{"compound": "Bi2FeSrO6", "space_group": "#146", "system": "+2% uniaxial strain along [0001]", "method": "r2SCAN", "average transverse strain [%]": -0.537}
{"compound": "Co2Pd2Cu3", "space_group": "Imm2", "system": "+2% uniaxial strain along [100]", "method": "PBEsol", "net spin moment [μ_B/atom]": 0.58}
{"compound": "ordered SnPbSe0.5Te1.5", "space_group": "#65", "system": "at 2 GPa", "method": "MACE-MPA-0 (machine-learned potential)", "mean atomic volume [Å³ per atom]": 31.4}
{"compound": "Sn4TeS7", "space_group": "P3m1", "system": "+3% biaxial strain in the (0001) plane", "method": "GW (G0W0 from r2SCAN)", "calculated bandgap [eV]": 1.65}
{"compound": "Pt2CuZn", "space_group": "I4/mmm", "method": "HSEsol", "DOS within ~0.2 eV of E_F [states/eV per atom]": 0.253, "mean Fermi velocity ⟨v_F⟩ [10⁵ m/s]": 11.13}
{"compound": "Pb4H6Cl10Si4", "space_group": "#2", "system": "at 3 GPa", "method": "HISS", "calculated bandgap [eV]": 2.66}
{"compound": "C2H14F4O5SeZr", "space_group": "#2", "method": "SevenNet-0+D3(BJ) (machine-learned potential)", "Voigt–Reuss–Hill shear modulus [GPa]": 8.00, "modulus of elasticity (Hill average) [GPa]": 21.28, "Voigt-Reuss-Hill Poisson ratio ν_VRH": 0.330}
{"compound": "Cu4Si", "space_group": "#87", "system": "-1% uniaxial strain along [110]", "method": "PBEsol", "mean atomic volume [Å³ per atom]": 11.4}
{"compound": "Zn3PbSe3Te", "space_group": "#44", "system": "on the lattice of CdZn3Se3Te", "method": "r2SCAN", "calculated bandgap [eV]": 0.27}
{"compound": "ordered BaNa2SnSe0.5S2.5Te", "space_group": "#8", "method": "PBEsol", "Na-site bond distance averaged over the first neighbor shell [angstrom]": 2.953}
{"compound": "La2Mg", "space_group": "#139", "method": "PBEsol", "mean atomic volume [Å³ per atom]": 31.3}
{"compound": "ordered Ta0.5Nb0.5MnCr", "space_group": "#44", "method": "r2SCAN", "remark": "doubtful", "DOS within ~0.2 eV of E_F [states/eV per atom]": 0.897, "spin polarization around the Fermi energy [%]": 33.53, "maximum site-projected spin moment [μ_B]": 2.253}
{"compound": "MoLa6O12", "space_group": "#148", "method": "evGW0@r2SCAN", "calculated minimum direct band gap [eV]": 4.508}
{"compound": "Ti2Cr2CN3", "space_group": "Cmm2", "method": "r2SCAN", "net spin moment [μ_B/atom]": 0.00}
{"compound": "Cu4Ag3", "space_group": "#139", "method": "PET-OMat-S (machine-learned potential)", "Voigt–Reuss–Hill shear modulus [GPa]": 27.22, "modulus of elasticity (Hill average) [GPa]": 75.48, "C11 [GPa]": 135.2, "C12 [GPa]": 89.16, "C13 [GPa]": 107.2, "C33 [GPa]": 119.9}
{"compound": "Al12WNb2", "space_group": "#8", "method": "r2SCAN", "theoretical density [g/cm3]": 4.663, "mean nearest-neighbour distance [angstrom]": 2.645, "length of lattice vector a [angstrom]": 5.314, "lattice parameter b [angstrom]": 17.93, "lattice constant c [angstrom]": 5.263, "lattice angle β of the conventional cell [deg]": 99.94}